Task: estimate the ωB97M-V/SMD//B3LYP-D4 result for TS1 for Sc-O cleavage of Sc(OH)F(H$_2$O)-OSc(OH)$_2$(H$_2$O) (Sc$_2$O$_3$ cluster model) by aqueous F⁻ (3 further explicit waters, etchant at 1 mol/L, a path on which the metal first binds the new group; at this point: Sc-F forms).
Answer: bond order (Wiberg) of the nascent Sc–F bond 0.12